Calculated properties

surface reaction CH₃NC(CH₃)NC(ads) + O(ads) → CH₂NC(CH₃)NC(ads) + OH(ads) on Ru(10-15)
functional: harmonic transition-state theory on RPBE//rev-vdW-DF2
log10 of the forward rate constant in s⁻¹ (200 °C, per site at unit coverages): -3.7
log10 of the forward rate constant in s⁻¹ (300 °C, per site at unit coverages): -0.8
log10 of the forward rate constant in s⁻¹ (400 °C, per site at unit coverages): 1.2
log10 of the backward rate constant in s⁻¹ (300 °C, per site at unit coverages): 0.7

the reaction CH3CH2CH2* → CH3CH2CH* + H* on N/Ti-terminated TiN(100)
functional: harmonic transition-state theory on rev-vdW-DF2
remark: this method missed its lab check on barriers
log10 of the forward rate constant in s⁻¹ (200 °C): -6.8
log10 of the forward rate constant in s⁻¹ (300 °C): -3.5
log10 of the forward rate constant in s⁻¹ (400 °C): -1.2
log10 of the backward rate constant in s⁻¹ (300 °C, per site at unit coverages): 7.7

surface reaction Ta(CH₃)₃Cl(ads) + AlH(CH₃)₂Cl(ads) → TaH(CH₃)₃Cl(ads) + Al(CH₃)₂Cl(ads) on Al-terminated Al₃Ta(110)
functional: harmonic transition-state theory on RPBE//rev-vdW-DF2
log10 of the forward rate constant in s⁻¹ (200 °C, per site at unit coverages): -2.9
log10 of the forward rate constant in s⁻¹ (300 °C, per site at unit coverages): -0.4
log10 of the forward rate constant in s⁻¹ (400 °C, per site at unit coverages): 1.3
log10 of the backward rate constant in s⁻¹ (300 °C, per site at unit coverages): 2.8

dissociation of adsorbed Al(C₂H₅)I into adsorbed Al(C₂H₅) and I on the Al/Sc-terminated Al₃Sc(111) surface
functional: harmonic transition-state theory on r2SCAN+rVV10//rev-vdW-DF2
remark: the same calculation in rev-vdW-DF2 missed its lab check on barriers
log10 of the forward rate constant in s⁻¹ (200 °C): 12.4
log10 of the forward rate constant in s⁻¹ (300 °C): 12.4
log10 of the forward rate constant in s⁻¹ (400 °C): 12.4
log10 of the backward rate constant in s⁻¹ (300 °C, per site at unit coverages): 10.7

CHCHCHCHCHCHCHC* → CHCHCHCH* + CHCHCHC* on Al-terminated θ-CuAl₂(001)
functional: harmonic transition-state theory on rev-vdW-DF2
remark: this method missed its lab check on barriers
log10 of the forward rate constant in s⁻¹ (200 °C): -1.8
log10 of the forward rate constant in s⁻¹ (300 °C): 0.9
log10 of the forward rate constant in s⁻¹ (400 °C): 2.8
log10 of the backward rate constant in s⁻¹ (300 °C, per site at unit coverages): 4.8

dissociation of adsorbed CH₂NH into adsorbed CHNH and H on the Al/Ni-terminated NiAl(110) surface
functional: harmonic transition-state theory on rev-vdW-DF2
remark: this method missed its lab check on barriers
log10 of the forward rate constant in s⁻¹ (200 °C): 9.6
log10 of the forward rate constant in s⁻¹ (300 °C): 10.2
log10 of the forward rate constant in s⁻¹ (400 °C): 10.7
log10 of the backward rate constant in s⁻¹ (300 °C, per site at unit coverages): 8.3
log10 of the reaction probability per collision from the gas (300 °C): 0.0

reaction Ta((CH3)3CN)(N(CH3)2)3(NH)* → Ta((CH3)3CN)(HN(CH3)2)(N(CH3)2)2N* on N-terminated ε-TaN(10-11)
functional: harmonic transition-state theory on optB88-vdW//rev-vdW-DF2
remark: the same calculation in rev-vdW-DF2 missed its lab check on barriers
log10 of the forward rate constant in s⁻¹ (200 °C): 0.1
log10 of the forward rate constant in s⁻¹ (300 °C): 2.2
log10 of the forward rate constant in s⁻¹ (400 °C): 3.7
log10 of the backward rate constant in s⁻¹ (300 °C): 2.8

the reaction Rh(Me-amd)* → Rh* + Me-amd* on Rh(111), Me-amd: N,N'-dimethylacetamidinate
functional: harmonic transition-state theory on rev-vdW-DF2
remark: this method missed its lab check on barriers; the saddle has no imaginary mode on a rigid slab
log10 of the forward rate constant in s⁻¹ (200 °C): 11.7
log10 of the forward rate constant in s⁻¹ (300 °C): 11.9
log10 of the forward rate constant in s⁻¹ (400 °C): 12.0
log10 of the backward rate constant in s⁻¹ (300 °C, per site at unit coverages): 11.5

dissociation of adsorbed OC(O)C(O)CC(O)O into adsorbed OC(O)CC(O)CO and O on Cu(111)
functional: harmonic transition-state theory on rev-vdW-DF2
remark: this method missed its lab check on barriers; a lower path, on which other bonds change too, may exist
log10 of the forward rate constant in s⁻¹ (200 °C): -0.8
log10 of the forward rate constant in s⁻¹ (300 °C): 1.7
log10 of the forward rate constant in s⁻¹ (400 °C): 3.4
log10 of the backward rate constant in s⁻¹ (300 °C, per site at unit coverages): 8.5

C–B bond scission in BC* to give C* and B* on Ir(211)
functional: harmonic transition-state theory on rev-vdW-DF2
remark: this method missed its lab check on barriers
log10 of the forward rate constant in s⁻¹ (200 °C): 4.2
log10 of the forward rate constant in s⁻¹ (300 °C): 5.8
log10 of the forward rate constant in s⁻¹ (400 °C): 6.8
log10 of the backward rate constant in s⁻¹ (300 °C, per site at unit coverages): 3.2

reaction H2* + Cl* → HCl* + H* on Mo/N-terminated β-Mo2N(001)
functional: harmonic transition-state theory on RPBE//rev-vdW-DF2
log10 of the forward rate constant in s⁻¹ (200 °C, per site at unit coverages): -1.8
log10 of the forward rate constant in s⁻¹ (300 °C, per site at unit coverages): 1.0
log10 of the forward rate constant in s⁻¹ (400 °C, per site at unit coverages): 3.0
log10 of the backward rate constant in s⁻¹ (300 °C, per site at unit coverages): 12.4

the reaction Co(CH2CHCH2)* + O* → Co(CH2CHCH)* + OH* on Co(0001)
functional: harmonic transition-state theory on rev-vdW-DF2
remark: this method missed its lab check on barriers
log10 of the forward rate constant in s⁻¹ (200 °C, per site at unit coverages): 2.0
log10 of the forward rate constant in s⁻¹ (300 °C, per site at unit coverages): 3.9
log10 of the forward rate constant in s⁻¹ (400 °C, per site at unit coverages): 5.3
log10 of the backward rate constant in s⁻¹ (300 °C, per site at unit coverages): 5.2

CHNH* → CNH* + H* on the Si-terminated NiSi₂(111) surface
functional: harmonic transition-state theory on r2SCAN+rVV10//rev-vdW-DF2
remark: the same calculation in rev-vdW-DF2 missed its lab check on barriers
log10 of the forward rate constant in s⁻¹ (200 °C): 2.3
log10 of the forward rate constant in s⁻¹ (300 °C): 4.2
log10 of the forward rate constant in s⁻¹ (400 °C): 5.6
log10 of the backward rate constant in s⁻¹ (300 °C, per site at unit coverages): 8.9

dissociation of adsorbed CH₃C(CH₂)(CH₃)NH₂ into adsorbed CH₃C(CH)(CH₃)NH₂ and H on Mo(110)
functional: harmonic transition-state theory on r2SCAN+rVV10//rev-vdW-DF2
remark: the same calculation in rev-vdW-DF2 missed its lab check on barriers
log10 of the forward rate constant in s⁻¹ (200 °C): 9.6
log10 of the forward rate constant in s⁻¹ (300 °C): 10.3
log10 of the forward rate constant in s⁻¹ (400 °C): 10.7
log10 of the backward rate constant in s⁻¹ (300 °C, per site at unit coverages): 3.0

reaction SiOCH(CH2N(CH3)2)(CH3)* → dmap* + Si* on Ni(111), dmap: 1-dimethylamino-2-propoxide
functional: harmonic transition-state theory on rev-vdW-DF2
remark: this method missed its lab check on barriers
log10 of the forward rate constant in s⁻¹ (200 °C): 1.5
log10 of the forward rate constant in s⁻¹ (300 °C): 3.5
log10 of the forward rate constant in s⁻¹ (400 °C): 4.9
log10 of the backward rate constant in s⁻¹ (300 °C, per site at unit coverages): 7.4

surface step SiH₃OC(CH₃)(CHC(CH₃)(O))* → SiH₂OC(CH₃)(CHC(CH₃)(O))* + H* on the Si-terminated CoSi₂(111) surface
functional: harmonic transition-state theory on r2SCAN+rVV10//rev-vdW-DF2
remark: the same calculation in rev-vdW-DF2 missed its lab check on barriers; a lower, chelated state may have been missed; the saddle is mainly another motion than the bond's breaking
log10 of the forward rate constant in s⁻¹ (200 °C): 10.2
log10 of the forward rate constant in s⁻¹ (300 °C): 10.5
log10 of the forward rate constant in s⁻¹ (400 °C): 10.7